Computed values

crystal & case & functional & force on the AlH group directed back towards the surface at 114.55 fs [eV/Å] \\
\hline
clean Al(111) + 3.6 H/nm² & recoil ejection of AlH from the surface, T = 0 K, supercell area 0.83 nm², one trajectory following a 3.645 eV outward normal recoil of the whole AlH species, with its Al atom 1.61 Å deeper than the topmost atom and 6 Al–Al bonds to the surface & r2SCAN molecular dynamics & 0.27 \\